Computed values

Q: What does CCSD(T)//PBE0-D3(BJ) give for the gas-phase reaction GeH2Et2 → GeH2Et + Et?
A: The bond dissociation enthalpy at 298 K is 318.4 kJ/mol.

Task: estimate the PBE0-D3(BJ)//ωB97X-D3(BJ) result for the ionizing collision of an electron with a free NbBr molecule yielding Nb + Br⁺ + 2e (remark: not checked against measurements; includes a large, rough spin-orbit shift).
Answer: thermochemical threshold energy at 0 K 15.61 eV

Task: estimate the ωB97X-D3(BJ) result for gaseous NbMe2⁻ (quintet, anion of: dimethylniobium) (remark: a ground state's spin is unsure).
Answer: Hirshfeld charge on the Nb atom -0.14 e, Hirshfeld charge on each methyl ligand -0.43 e, Hirshfeld spin population on the Nb atom 3.73 and Hirshfeld spin population on each methyl ligand 0.14

Task: estimate the B3LYP-D4/C-PCM result for the second transition state in the aqueous cleavage of the Si-H bond of SiH(SiH3)2-H (a cluster model of silicon) by NH2O⁻ (3 further explicit waters, etchant at 1 mol/L, associative path; at this point: Si-H breaks and H transfer).
Answer: Si-H distance (bond to the leaving group) 2.172 Å and magnitude of the imaginary frequency 556 cm-1